- Mg2PdBi2 [Ibam]: DFT-r2SCAN resistivity–mean free path product along the worst axis 20.7 ×10⁻¹⁶ Ω m²